Calculated properties

With PBE, we obtain for Cd$_{3}$CS in Pmmm a D$_{calc}$ of 6.117 g/cc, a mean NN distance of 2.366 Å, a unit-cell parameter a of 3.864 Å, a cell parameter along the b axis of 4.207 Å, a unit-cell parameter c of 6.369 Å and an average distance from the S site to its 4 nearest neighbors of 2.660 Å. With PBE, we obtain for cubic SrVO3 in Pm-3m (spins alternating (110) planes) a D$_{calc}$ of 5.396 g/cc and a mean NN distance of 2.088 Å. Calculations on ZrTaSiGe in Pmm2 with LDA yield a D$_{calc}$ of 9.265 g/cc, a mean NN distance of 2.626 Å, a unit-cell parameter a of 3.733 Å, a cell parameter along the b axis of 7.412 Å, a unit-cell parameter c of 4.831 Å and an average distance from the Ta site to its 10 nearest neighbors of 2.819 Å. Calculations on Pb3GeO4 in Cm with rev-vdW-DF2 yield a D$_{calc}$ of 8.748 g/cc, a mean NN distance of 2.125 Å, a unit-cell parameter a of 5.063 Å, a cell parameter along the b axis of 4.921 Å, a unit-cell parameter c of 11.56 Å and a β angle of the conventional unit cell of 91.23 deg. With PBE, we obtain for PbAu2ZrSe4 in Imm2 a D$_{calc}$ of 7.648 g/cc, a mean NN distance of 2.656 Å, a unit-cell parameter a of 5.239 Å, a cell parameter along the b axis of 5.678 Å, a unit-cell parameter c of 14.72 Å and an average distance from the Pb site to its 5 nearest neighbors of 2.961 Å. With PBE, we obtain for NbW in Cmmm a D$_{calc}$ of 13.57 g/cc, a mean NN distance of 2.791 Å, a unit-cell parameter a of 3.229 Å, a cell parameter along the b axis of 4.554 Å, a unit-cell parameter c of 4.605 Å and a shortest interatomic distance involving W of 2.791 Å. Calculations on tin disulfide in Fm-3m with PBEsol yield a D$_{calc}$ of 4.667 g/cc, a mean NN distance of 2.764 Å, a unit-cell parameter a of 6.384 Å and an average distance from the Sn site to its 8 nearest neighbors of 2.764 Å. Experiment gives SnS2 (P-3m1) a density of 4.5 g/cm³ (288 to 298 K). Calculations on SnVO$_{4}$ in Pnc2 with r²SCAN yield a D$_{calc}$ of 5.958 g/cc, a mean NN distance of 1.901 Å, a unit-cell parameter a of 4.980 Å, a cell parameter along the b axis of 4.617 Å, a unit-cell parameter c of 5.663 Å and an average distance from the V site to its 4 nearest neighbors of 1.881 Å. With PBEsol, we obtain for Ni$_{3}$PtGe$_{4}$ in Cmmm a D$_{calc}$ of 10.29 g/cc, a mean NN distance of 2.571 Å, a unit-cell parameter a of 5.885 Å, a cell parameter along the b axis of 11.84 Å, a unit-cell parameter c of 3.066 Å and an average distance from the Ge site to its 14 nearest neighbors of 2.763 Å. Calculations on Sn$_{2}$CuPd in Pnnm with PBE yield a D$_{calc}$ of 8.457 g/cc, a mean NN distance of 2.704 Å, a unit-cell parameter a of 5.369 Å, a cell parameter along the b axis of 7.144 Å, a unit-cell parameter c of 4.170 Å and an average distance from the Pd site to its 8 nearest neighbors of 2.735 Å. With r²SCAN, we obtain for GaAlAsBi in I2$_{1}$2$_{1}$2$_{1}$ a D$_{calc}$ of 5.848 g/cc, a mean NN distance of 2.542 Å, a unit-cell parameter a of 6.017 Å, a cell parameter along the b axis of 6.023 Å, a unit-cell parameter c of 11.93 Å and an average distance from the Bi site to its 4 nearest neighbors of 2.726 Å. With PBE, we obtain for TiKH$_{3}$ in Pm-3m (remark: not the ground state) a D$_{calc}$ of 2.357 g/cc, a mean NN distance of 2.159 Å, a unit-cell parameter a of 3.988 Å and an average distance from the Ti site to its 6 nearest neighbors of 1.994 Å.